Computed values

HSE06 predicts that HfRb$_{2}$F$_{6}$ (space group P-3m1) has a calculated least direct gap of 9.55 eV, a calculated band gap with spin-orbit coupling of 9.53 eV and a calculated least direct gap with spin-orbit coupling of 9.53 eV.

r2SCAN+rVV10 predicts that SnCa$_{2}$Te$_{4}$ (space group Pnma) has an energy above hull of 62 meV/atom, a cohesive energy of 3.68 eV/atom, a density of 4.52 g/cm³ and a formation energy with spin-orbit coupling of -1.117 eV/atom.

r²SCAN gives ZnPd$_{9}$Zr$_{2}$ (space group P4/mmm) an interband ε2 (0.5 eV) of 32, an interband ε2 (0.75 eV) of 24, an interband ε2 (1 eV) of 9.4, an interband ε2 (1.25 eV) of 11, an interband ε2 (1.5 eV) of 20 and an interband ε2 (2 eV) of 39.

r2SCAN+rVV10 predicts that K$_{2}$As$_{2}$P (space group Fmmm) has a mean Bader charge (K) of 0.78 e, a mean Bader charge (As) of -0.46 e and a mean Bader charge (P) of -0.65 e.